DFT results

Within rev-vdW-DF2//r2SCAN+rVV10, the reaction AlMe3 → AlMe2* + Me* (AlMe3 = trimethylaluminium) at a full inhibitor layer of bis(dimethylamino)dimethylsilane (bound by SiMe2(NMe2)2 + H* → SiC4H12N* + C2H7N; 1.8 per nm²) on amorphous Al2O3 with 7.2 OH per nm² (1.11 nm² cell) (remark: not checked against measurements; from a constrained structure, not a true saddle; one patch of a glass that a learned potential made; the slab has a lower form; the true top may be higher) is found to have a saddle-point energy relative to the isolated reactants of -0.12 eV, a barrier height measured from the adsorbed state of 1.36 eV and a ΔE‡ shift of the TS level by the inhibitor (inhibited − uninhibited, best site on each) of 0.92 eV.